DFT results

Y3RuGe3 in C2/m was studied in DFT (r2SCAN), where its wavelength (dip in reflectance) equals 660 nm and its reflectance (dip in reflectance) equals 40 %.